Within DFT-r2SCAN, Hf3Zr13 (Amm2, No. 38) is found to have a DOS at EF of 0.73 per eV per atom.
Within DFT-HSE06, SrAgW2O8 (P-1, No. 2) is found to have a largest sphere-integrated Ag moment magnitude of 0.49 μ_B.
Within DFT-r2SCAN, Hf3Rh2Ga3 (P-62m, No. 189) is found to have a Re(ε) at 633 nm of -0.12 and an imaginary relative permittivity (2nk) at 633 nm of 26.
Within r2SCAN+rVV10, C13H8BrI2NO (P-1, No. 2) is found to have a 2p orbital population per N atom (occupied states) of 3.5, a DOS-weighted average of E − E_VBM over occupied N 2p states of -4.44 eV, a 5p orbital population per I atom (occupied states) of 4.9, a DOS-weighted average of E − E_VBM over occupied I 5p states of -1.93 eV, a 4p orbital population per Br atom (occupied states) of 5.0 and a DOS-weighted average of E − E_VBM over occupied Br 4p states of -2.69 eV.
Y2RuIrIn (Imm2) was studied in DFT-r2SCAN, where its ρλ along the worst axis equals 21.6 ×10⁻¹⁶ Ω m².
Ba3Y2O6 (I4/mmm, No. 139) was studied in DFT-r2SCAN, where its electron DOS effective mass equals 2.3 mₑ, its conduction-band effective DOS at 300 K equals 8.7e+19 cm⁻³, its energy separation to the next conduction band equals 1.93 eV, its hole mass equals 1.7 mₑ, its valence-band density-of-states effective mass equals 2.7 mₑ and its NV (300 K) equals 1.1e+20 cm⁻³.
Within DFT-r2SCAN, Au4Zn (I4/m) is found to have a computed energy band gap of 0.0 eV.
SrCa3IrO6 (C2, No. 5) was studied in DFT-r2SCAN, where its elastic tensor component C11 equals 216 GPa, its elastic tensor component C12 equals 83.4 GPa, its elastic tensor component C13 equals 77.7 GPa, its elastic tensor component C22 equals 153 GPa, its elastic tensor component C23 equals 84.6 GPa and its elastic tensor component C33 equals 200 GPa.
Within DFT-HSE06, beryllium telluride (BeTe) (P-3m1, No. 164) is found to have a computed direct band gap of 3.35 eV, a computed band gap with SOC of 2.24 eV and a computed lowest direct bandgap including spin-orbit interaction of 3.02 eV. As measured, BeTe (F-43m) has a smallest direct gap of 4.1 eV (298 K) and a band gap of 2.8 eV.
ScRhPdZn (F-43m, No. 216) was studied in DFT-r2SCAN, where its ρ equals 8.76 g/cm³.
Sc3GaO (P63/mmc, No. 194) was studied in DFT-r2SCAN, where its saturation magnetisation μ_0M_s equals 0.18 T and its DOS spin polarization at EF equals -27 %.
Within r2SCAN with spin–orbit coupling, YAgW2O8 (P2/c, No. 13) is found to have a r2SCAN+SOC band gap of 2.17 eV.
La2Y2Si2O (I4/mmm, No. 139) was studied in DFT-r2SCAN, where its 5d orbital population per La atom (occupied states) equals 2.0, its band center ε_5d − EF of occupied La states equals -1.84 eV, its 4f orbital population per La atom (occupied states) equals 0.1, its band center ε_4f − EF of occupied La states equals -1.45 eV, its 4d orbital population per Y atom (occupied states) equals 1.8 and its band center ε_4d − EF of occupied Y states equals -3.25 eV.
Sc3HfAl8 (R3m) was studied in DFT-r2SCAN, where its 450 nm reflectance equals 59 %, its 550 nm reflectance equals 65 %, its 633 nm reflectance equals 64 % and its 650 nm reflectance equals 63 %.
Ba2Pd6BiAs (R-3m, No. 166) was studied in DFT-r2SCAN, where its small-sphere absorption in water over the 400–700 nm range equals 22 μm²/μm³ and its small-sphere absorption in water over the 700–1350 nm range equals 7.1 μm²/μm³.
Within DFT-r2SCAN, BaPd2S4 (P21/m) is found to have an elastic tensor component C46 of -4.2 GPa.